Computed values

1. manganese titanium oxide MnTi₂O₄ [I4₁/a, No. 88], (110) face, terminated by Mn over O, from the bulk band edges: HSE06 IP 4.5 eV
2. Sr14Al8Ge3 [R-3], (01-12) surface, ending in Al over Sr, from the bulk band edges: r2SCAN IP 2.6 eV
3. MgNiO2 [I41/amd], (101) surface, ending in MgO over NiO, from the bulk band edges: HSE06 IP 5.6 eV
4. luzonite-type Ga₃InP₄, (210) face, terminated by P over 2 Ga, from the bulk band edges: HSE06 IP 5.4 eV